{"compound": "pair of neutral Te and Tl atoms in vacuum", "system": "lowest electronic state found, classical scattering by the repulsive part of the potential, by centre-of-mass energy", "method": "scalar-relativistic ωB97M-V", "remark": "not checked against measurements", "diffusion cross section at 100 eV [Å²]": 5.97, "diffusion cross section at 300 eV [Å²]": 3.97, "diffusion cross section at 1000 eV [Å²]": 2.32, "diffusion cross section at 3000 eV [Å²]": 1.29}
{"compound": "β-ZrF4 (100) facet", "system": "reaction Zr* + 4 F* + 4 SiCl4(g) → Zr vacancy + ZrCl4(g) + 4 SiFCl3(g) at a top Zr atom (originally bonded to 6 F), 1.54 nm² cell", "method": "ωB97M-V//r²SCAN+rVV10", "remark": "r2SCAN+rVV10 missed its lab check on which materials etch", "total reaction energy per atom removed [eV]": 2.28}
{"compound": "amorphous mixed oxide of indium, gallium and zinc in the atomic proportions 4:1:1", "system": "O atom (bonded to 3 In; 2.76 Å from the defect) at an O vacancy holding two H (charge +2; as one H on metal and a hydroxyl; the missing O was bonded to 4 In; nearest metals In at 2.1 Å, In at 2.2 Å, In at 2.3 Å, In at 2.7 Å and In at 3.6 Å)", "method": "HSE06 on r²SCAN geometries", "remark": "such values missed their lab check; a learned potential made the glass; includes a lasting rearrangement of the glass", "¹⁷O quadrupole coupling C_Q (eQV_zz/h) [MHz]": 4.80}
{"compound": "aqueous cleavage of the Si-O bond of SiF2-O in the ring SiF2O(SiH2O)2 (a cluster model of strained SiO2) by water (helped by H3PO4)", "system": "3 further explicit waters, etchant at 1 mol/L, associative path", "method": "ωB97M-V/SMD//B3LYP-D4", "remark": "this method missed its lab check", "gas-phase electronic energy component of the Gibbs free energy of activation at 25 °C [kJ/mol]": -66.8, "implicit solvation term in ΔG‡ (25 °C) [kJ/mol]": 47.6, "ΔZPE‡ at 25 °C [kJ/mol]": 10.0, "ΔH_therm contribution to ΔG‡(25 °C) [kJ/mol]": -2.0, "entropic component of the activation free energy (−TΔS, 25 °C) [kJ/mol]": 61.2}
{"compound": "defect complex of an O vacancy and 2 N substituted for 2 adjoining O in the vicinity of the a-SiO2–a-InGaZnO4 interface (structural model 2)", "system": "3.2 Å into the amorphous InGaZnO4 from interface 1", "method": "r2SCAN", "remark": "one site in one model; one charge is only metastable; the glass itself may hold the carrier; the defect moves or rebonds away from this site; includes a wider rearrangement of the stack; the same calculation in HSE06 missed its lab check", "(+3/+2) charge transition level above the VBM of amorphous InGaZnO4 [eV]": 1.59, "(+2/+1) charge transition level above the VBM of amorphous InGaZnO4 [eV]": 1.61}
{"compound": "α-quartz SiO2(0001) with 9.7 F per nm²", "system": "surface F atom (bonded to Si; 0.9 Å below the surface's top heavy atom; one of 7 alike)", "method": "HSE06 ΔSCF on r²SCAN+rVV10 geometries", "remark": "its lab check passed, but had no case like this", "F 1s BE (vs. E_vac, one-point calibration to experiment) [eV]": 693.46}
{"compound": "Si2(a) → 2 Si(a) over Rh(211)", "method": "r²SCAN+rVV10//rev-vdW-DF2", "remark": "the same calculation in rev-vdW-DF2 missed its lab check; an adsorbate's atoms are at most weakly bonded to each other; the barrier may be too low, as DFT didn't follow the whole path; the slab's lower magnetic state isn't used", "barrier height from the adsorbed reactant to the transition state [eV]": 0.65}
{"compound": "gas-phase reaction BiH2(SiH3) → BiH + SiH4", "method": "PBE0-D3(BJ)", "remark": "not checked against measurements; spin-orbit coupling is treated only roughly", "enthalpy change of the reaction at 298 K [kJ/mol]": 51.5, "reaction entropy at a temperature of 298 K and a pressure of 1 bar [J/(mol K)]": 104}